Simulation summary

| compound | symmetry | case | method | remark | result |
|---|---|---|---|---|---|
| tetragonal Ga$_{5}$NiU | P4/mmm | neutral Ni$_{\mathrm{Ga}}$ defect (12-fold site), 28-atom supercell | BEEF-vdW | not the ground state | mean density of states in a window of roughly ±0.4 eV centred on E$_{F}$ 0.861 states/eV per atom; spin polarisation near the Fermi level 39.52 %; maximum local spin moment 1.605 Bohr magnetons |
| hexagonal magnesium sulfide | P6$_{3}$mc | As$_{\mathrm{S}}$ defect (site 2 of 3), substituted fraction x = 1/24 | DFT-PBEsol | doubtful: the moment doesn't fit the electron count, so bands are partly filled on this k-mesh | net spin magnetization integrated over the cell 0.780 Bohr magnetons; maximum local spin moment 0.250 Bohr magnetons |
| rhombohedral La$_{4}$SrBa$_{2}$O$_{9}$ | R3 | - | DFT-r2SCAN | - | energy of mixing ΔE$_{mix}$ (reference states: Ba$_{3}$La$_{4}$O$_{9}$ and Sr$_{3}$La$_{4}$O$_{9}$, both in space group R3) -2.469 meV/atom |
| Sc4TaS2 | Cmcm | - | DFT-r2SCAN | - | θ$_{D}$ from elastic constants 358.4 K |
| rhombohedral Ni$_{2}$Fe$_{2}$Mn(0001) surface | R$\bar{3}$m | film thickness 4.0 Å | BEEF-vdW | - | mean density of states in a window of roughly ±0.2 eV centred on E$_{F}$ 1.356 states/eV per atom; spin polarisation near the Fermi level -79.34 %; maximum local spin moment 3.573 Bohr magnetons |
| rhombohedral Ca$_{4}$N$_{2}$ClI(11$\bar{2}$0) surface | R$\bar{3}$m | film thickness 3.7 Å | SOGGA | - | computed smallest valence-to-conduction band gap at the same k-point 1.252 eV |
| tetragonal Sn$_{3}$InRh$_{4}$La$_{2}$ | P$\bar{4}$m2 | neutral V$_{\mathrm{Rh}}$ defect (site 3 of 3), 30-atom supercell | rev-vdW-DF2 | - | mean density of states in a window of roughly ±0.4 eV centred on E$_{F}$ 0.723 states/eV per atom |
| hcp Co | P63/mmc | (0001) surface, 6.0 Å film | DFT-PBEsol | - | mean distance to the closest neighbouring atom 2.407 Å; height difference between the highest and lowest nuclei in the film 3.895 Å; closest atom–atom distance 2.407 Å |
| orthorhombic AlCrZnS$_{4}$ | Imma | Si$_{\mathrm{Al}}$ defect, substituted fraction x = 1/4 | PBEsol+DMFT | - | maximum long-time d-shell magnetic moment in the paramagnetic phase 3.213 Bohr magnetons; highest instantaneous on-site magnetic moment of the d electrons 3.413 Bohr magnetons |
| triclinic VTi$_{4}$ZrN$_{6}$ | P1 | neutral v$_{\mathrm{Ti}}$ defect (site 4 of 4), 36-atom supercell | DFT-PBEsol | - | mean density of states in a window of roughly ±0.4 eV centred on E$_{F}$ 0.356 states/eV per atom |
| monoclinic ZnCa$_{5}$O$_{6}$ | C2/m | - | SevenNet-0 (machine-learned potential) | - | E$_{f}$ -2.69 eV per atom |
| cubic HgSnCs$_{2}$Br$_{6}$ | Fm$\bar{3}$m | In$_{\mathrm{Sn}}$ defect, substituted fraction x = 1/4 | DFT-PBEsol | doubtful: the k-mesh, or the interpolation on it, may be too coarse | substitution energy E$_{sub}$ -0.32 eV |